DFT results

1. O vacancy near the interface of orthorhombic Hf₀.₅Zr₀.₅O₂(100) on amorphous SiO₂, 0.3 Å into the orthorhombic Hf0.5Zr0.5O2 from interface 2, at a site bonded to 1 Hf + 1 Si + 1 Zr: TASK (remark: one site in one model; the same calculation in HSE06 missed its lab check) CTL (0/-1) relative to the o-Hf₀.₅Zr₀.₅O₂ VBM 4.66 eV, CTL (-1/-2) relative to the o-Hf₀.₅Zr₀.₅O₂ VBM 4.77 eV